Computed values

Mg2Sc2Ag3 (space group R-3m)
functional: PET-OMat-S (machine-learned potential)
bulk modulus: 58 GPa

trigonal GaIn7S2Se6 (space group P3m1), neutral antisite gallium on the indium sublattice (GaIn) (site 7 of 7), 48-atom supercell, elemental reference states
functional: LDA
remark: doubtful: it includes the strain energy of another functional's geometry
formation energy: -0.1 eV

trigonal rubidium manganese vanadium bromide RbMnVBr6 (space group P312)
functional: PBEsol
elastic constant C13: 10.55 GPa
elastic constant C33: 16.85 GPa
elastic constant C44: 5.80 GPa
largest spin moment on one atom: 4.375 μB
Poisson's ratio (Hill average): 0.311
longitudinal speed of sound in a polycrystal: 2.586 km/s

tetragonal Pt5Cu intermetallic (space group P4/mmm), neutral oxygen interstitial (O_{i}), 24 atoms/cell
functional: HSE06
density of states within about 0.4 eV of the Fermi level: 0.931 states/eV per atom

Nb6CoRh (space group Pm-3)
functional: r2SCAN
bulk modulus: 207 GPa

orthorhombic TiPt intermetallic (space group Pnma), (010) surface plane, thickness t = 8.9 Å
functional: rMS-RPBEl
remark: doubtful: it includes the strain energy of another functional's geometry
surface energy: 2.1 J/m2

hexagonal zirconium copper arsenide Zr6CuAs2 (space group P-62m), (10-10) surface plane, thickness t = 6.4 Å
functional: HSE06
computed band gap: 0.0 eV

orthorhombic platinum nickel silicide Pt6Ni5Si (space group Cmmm)
functional: r2SCAN
density of states within about 0.4 eV of the Fermi level: 0.928 states/eV per atom
spin polarisation near the Fermi level: -59.21 %
largest spin moment on one atom: 0.932 μB

orthorhombic AlAsGaN (space group P222_1)
functional: PET-OMAD-S (machine-learned potential)
bulk modulus: 105 GPa

MoSTe (space group P-6m2), neutral S-on-Te antisite, 54-atom cell, from the pure elements
functional: LDA
remark: doubtful: it includes the strain energy of another functional's geometry
formation energy: -1.3 eV

Hf2Ti3Rh (space group R-3m), neutral Hf-on-Rh antisite, 24-atom cell, from the pure elements
functional: HSE06
remark: doubtful: it includes the strain energy of another functional's geometry
formation energy: 4.2 eV

SrRh2Zn, (11-20) film, about 11 Å thick (on the ordered crystal's own axes), with Ru for the outermost Rh
functional: HISS
density of states within about 0.2 eV of the Fermi level: 0.449 states/eV per atom

monoclinic copper cadmium aluminum telluride CuCdAlTe3 (space group Cm), (010) surface plane, thickness t = 8.7 Å
functional: WC
computed smallest direct gap: 1.353 eV

tetragonal barium lutetium oxide BaLu2O4 (space group I4_1/amd), phosphorus substitutional on oxygen (PO), 1 of 16 replaced
functional: PBEsol
computed widest gap near the Fermi level: 1.756 eV
computed gap between filled and empty levels: 0.088 eV

hexagonal yttrium ruthenium phosphide YRuP (space group P-62m), neutral phosphorus vacancy defect (VP) (next to 3 Ru and 6 Y), 27-atom supercell, elemental reference states
functional: PBEsol
formation energy: 4.5 eV

tetragonal CrCuAl intermetallic (space group P4/nmm)
functional: r2SCAN
density of states within about 0.4 eV of the Fermi level: 0.412 states/eV per atom

tetragonal scandium palladium arsenide ScPd4As2 (space group P4_2/mnm)
functional: rMS-RPBEl
remark: doubtful: it includes the strain energy of another functional's geometry
formation energy: -0.7 eV/atom

tetragonal Mn2Al intermetallic (space group I4/mmm), (101) surface plane, thickness t = 10.5 Å
functional: rMS-RPBEl
remark: doubtful
density of states within about 0.2 eV of the Fermi level: 1.067 states/eV per atom

orthorhombic bismuth metasilicate (Bi2SiO5) (space group Cmc2_1), gallium substitutional on silicon (GaSi), 1 of 4 replaced
functional: r2SCAN
net spin moment of the cell: 1 μB
largest spin moment on one atom: 0.185 μB

monoclinic Ga6P5Sb (space group Cm), (010) surface plane, thickness t = 11.7 Å
functional: LDA
ionization potential: 5.0 eV

rhombohedral yttrium copper selenide Y2CuSe (space group R-3m), neutral antisite copper on the yttrium sublattice (CuY), 28-atom supercell, elemental reference states
functional: PET-MAD-S 1.6 (machine-learned potential)
formation energy: 2.0 eV

Y8NSe3S3 (space group R-3m), neutral Se vacancy, 30-atom cell, from the pure elements
functional: LDA
remark: doubtful: it includes the strain energy of another functional's geometry
formation energy: 4.5 eV

LaYCu2Si2 (space group P-3m1), (11-20) surface, 8.3 Å film
functional: r²SCAN+D3(BJ)-ATM
computed band gap: 0.0 eV

Sr8Ag (space group I4/mmm), (100) surface, 6.8 Å film
functional: HSE06
computed band gap: 0.0 eV

cubic thallium chloride (TlCl) (space group Fm-3m), (001) surface plane, thickness t = 9.5 Å
functional: r2SCAN
ionization potential: 5.7 eV

In2PSb (space group Cm), (010) surface, 4.4 Å film
functional: HISS+SOC
remark: doubtful: it includes the strain energy of another functional's geometry
surface energy: 0.4 J/m2

monoclinic yttrium scandium sulfide YSc5S6 (space group C2/m), (010) surface plane, thickness t = 5.5 Å
functional: r²SCAN+SOC
work function: 2.8 eV

monoclinic scandium bismuth sulfide ScBiS3 (space group P2_1/m), (100) surface plane, thickness t = 12.2 Å
functional: r²SCAN+SOC
remark: doubtful: it includes the strain energy of another functional's geometry
surface energy: 0.6 J/m2

monoclinic yttrium niobate (YNbO4) (space group P2/c), tantalum substitutional on niobium (TaNb), 1 of 4 replaced
functional: r2SCAN
lattice constant a: 5.110 Å
lattice constant b: 5.436 Å
lattice constant c: 5.311 Å
mean distance from the doped site to its 4 nearest neighbours: 1.918 Å
change in volume per atom: 0.076 %

orthorhombic CaCuSTe2Y (space group Cmcm)
functional: HSE06
computed widest gap near the Fermi level: 1.173 eV
computed gap between filled and empty levels: 1.173 eV

cubic rubidium palladium hydride Rb2PdH6 (space group Fm-3m), barium substitutional on rubidium (BaRb), 1 of 8 replaced
functional: r2SCAN
remark: doubtful
net spin moment of the cell: 0.069 μB
largest spin moment on one atom: 0.004 μB

cubic Ca3Ir4Sn4 intermetallic (space group I-43m), (100) surface plane, thickness t = 8.0 Å
functional: r²SCAN+SOC
remark: doubtful: it includes the strain energy of another functional's geometry
surface energy: 1.4 J/m2